- HfZrO4 in Pc, F on O's site next to interstitial H, polar orthorhombic phase, Hf and Zr in alternate (001) planes, charge 0, on the O site with 2 Zr at 2.04 to 2.16 Å and 1 Hf at 2.13 Å, atom: Zr with 6 O at 2.05 to 2.35 Å, 1 H at 2.06 Å and 1 F at 2.52 Å, 2.1 Å from the defect: PBEsol ΔSCF on r2SCAN geometries (remark: such values missed their lab check, which had only other elements) Zr 3d core-level shift relative to the perfect crystal -0.14 eV
- monoclinic ZrO2 in P21/c, F on O's site next to a vacancy of O, charge -1, on the O site with 4 Zr at 2.15 to 2.27 Å and the O site with 3 Zr at 2.05 to 2.16 Å, atom: Zr with 5 O at 2.10 to 2.25 Å and 1 F at 2.23 Å, 2.0 Å from the defect: PBEsol ΔSCF on r2SCAN geometries (remark: such values missed their lab check, which had only other elements; less sure, as charge may have moved towards the hole) Zr 3d core-level shift relative to the perfect crystal -2.19 eV